{"formula": "Al2Lu", "sg": "No. 227", "case": "vacancy on the Lu sublattice (V_Lu)", "xc": "RPBE + dilute-defect thermodynamics with r²SCAN vibrations", "remark": "the same calculation in r2SCAN missed its lab check on diffusion in compounds", "log₁₀ of the thermal-equilibrium defect concentration per lattice site at 400 °C at exact stoichiometry": -12.6, "log₁₀ of the thermal-equilibrium defect concentration per lattice site at 400 °C for an 0.2 at.% Al excess": -7.9, "log₁₀ of the thermal-equilibrium defect concentration per lattice site at 400 °C for an 0.2 at.% Lu excess": -17.4}
{"formula": "CH3F(a) → CH3(a) + F(a) on the Al-terminated (110) face of Al3Ti", "xc": "rev-vdW-DF2", "remark": "not checked against measurements", "reaction energy for separately adsorbed reactants and products [eV]": -1.85}
{"formula": "oxygen vacancy after H addition in the near-interface region of Al2O3 (amorphous) on In2O3(001) (bixbyite)", "case": "7.3 Å into the bixbyite In2O3 from interface 1", "xc": "HISS", "remark": "one site in one model; the passivant doesn't stay bonded at the defect; not checked against measurements", "binding energy E_b referenced to an isolated H atom, positive for a bound state, with the defect charge unchanged at +2 [eV]": 1.76}
{"formula": "gas-phase dissociation TeCl(OiPr)⁺ → Te(OiPr)⁺ + Cl", "xc": "ωB97M-V//ωB97X-D3(BJ)", "remark": "not checked against measurements; the ion is at best metastable", "dissociation energy at 0 K [eV]": 2.65}